DFT results

| Formula | Space group | Case | Method | Remark | Mean nearest-neighbour distance [angstrom] | Height difference between the highest and lowest nuclei in the film [angstrom] | min. internuclear distance [angstrom] |
|---|---|---|---|---|---|---|---|
| L21 TiMn₂Al | - | (110) facet, film thickness 6.2 Å | r²SCAN | doubtful | 2.584 | 4.465 | 2.562 |
| Sr3PdCu | P21/m | (100) surface, 14.1 Å film | r²SCAN | - | 2.907 | 12.48 | 2.553 |